ordered Hf0.75Zr0.25STe (space group Pm, #6) by mBEEF => density of states within about 0.4 eV of the Fermi level 0.146 states/eV per atom